We ran DFT-PBEsol on a substitutional antimony impurity at the arsenic site (site 1 of 2) in Al3In2PAs4 (#119) (1 out of 12) and found that its substitutional energy is 0.6 eV. We ran r²SCAN+SOC on a substitutional indium impurity at the tin site in SnAgSc (#186) (1 out of 12) (remark: doubtful) and found that its substitutional energy is 0.4 eV. We ran DFT (LDA) on In substituting for Sn (next to 4 S and 2 Se) in Nb2Sn3S6Se4 (P1) (1 in 6) (remark: doubtful: it includes the strain energy of another functional's geometry) and found that its substitutional energy is 0.0 eV. We ran GAM on In substituting for Mg in Mg2MnO3 (C2/m) (1 in 8) (remark: doubtful: it includes the strain energy of another functional's geometry) and found that its substitutional energy is 4.4 eV. We ran DFT-PBEsol on a substitutional aluminum impurity at the boron site (6-fold site) in Ru6Nb7B8 (#175) (1 out of 16) and found that its substitutional energy is 1.3 eV. We ran DFT-HSE06 on Na substituting for Ca in CaSnO3 (R-3) (1 in 8) (remark: doubtful: it includes the strain energy of another functional's geometry) and found that its substitutional energy is 5.9 eV. When a substitutional iridium impurity at the cobalt site in GaCoMo (#216) (1 out of 8) is calculated with r²SCAN+rVV10, the substitutional energy is -0.3 eV. We ran r²SCAN+rVV10 on a substitutional silver impurity at the magnesium site in Cu2Mg (#194) (1 out of 12) and found that its substitutional energy is 0.4 eV. When a substitutional selenium impurity at the bromine site in Tl2O2ClBr (#25) (1 out of 4) is calculated with r²SCAN+D3(BJ), the substitutional energy is 2.0 eV. When a substitutional cadmium impurity at the indium site in InBa5Si2 (#69) (1 out of 4) is calculated with DFT-PBEsol, the substitutional energy is 0.5 eV. When a substitutional gold impurity at the palladium site in GaPdRh (#107) (1 out of 9) is calculated with DFT-HSE06, the substitutional energy is 0.6 eV. When N substituting for B (4-fold site) in MgB4 (Pnma) (1 in 32) is calculated with SCAN+rVV10 (remark: doubtful: it includes the strain energy of another functional's geometry), the substitutional energy is 0.9 eV. We ran r²SCAN+D3(BJ) on S substituting for F in SrCuF4 (I4/mcm) (1 in 16) and found that its substitutional energy is 4.8 eV. We ran PET-OMat-S (machine-learned potential) on a substitutional aluminum impurity at the zinc site (14-fold site) in SnGaZn2Pd4 (#123) (1 out of 8) and found that its substitutional energy is -0.5 eV. When Ti substituting for Zr in Zr2Pd9Zn (P4/mmm) (1 in 4) is calculated with DFT (LDA) (remark: doubtful: it includes the strain energy of another functional's geometry), the substitutional energy is 0.8 eV. When a substitutional indium impurity at the tin site (site 2 of 2) in Sn3Mg (#139) (1 out of 24) is calculated with BEEF-vdW (remark: doubtful: it includes the strain energy of another functional's geometry), the substitutional energy is -0.1 eV. When a substitutional vanadium impurity at the titanium site (site 2 of 2) in Ru2TaTi (#65) (1 out of 6) is calculated with PET-MAD-S 1.6 (machine-learned potential), the substitutional energy is 1.3 eV. When a substitutional yttrium impurity at the indium site in D019 InNi3 (1 out of 6) is calculated with DFT-r2SCAN (remark: doubtful: it includes the strain energy of another functional's geometry), the substitutional energy is -0.4 eV. When Cd substituting for In in Bi2Te3-type In2Te3 (R-3m) (1 in 14) is calculated with HSE06+D3(BJ), the substitutional energy is 0.4 eV. We ran rVV10 on a substitutional arsenic impurity at the tellurium site in Hf3S3Se2Te (#156) (1 out of 4) (remark: doubtful) and found that its substitutional energy is 0.8 eV. We ran DFT-PBEsol on a substitutional zinc impurity at the manganese site in L10 AlMn (1 out of 16) and found that its substitutional energy is 0.5 eV. We ran DFT-HSE06 on a substitutional zirconium impurity at the tantalum site in Au5Ta (#38) (1 out of 6) and found that its substitutional energy is -1.5 eV. We ran DFT-HSE06 on a substitutional tin impurity at the phosphorus site in Be2GeSiP4 (#82) (1 out of 16) (remark: doubtful: it includes the strain energy of another functional's geometry) and found that its substitutional energy is 2.7 eV. When a substitutional cadmium impurity at the aluminum site (next to 6 Al and 6 V) in Al3V2 (#83) (1 out of 18) is calculated with DFT-PBEsol, the substitutional energy is 1.0 eV.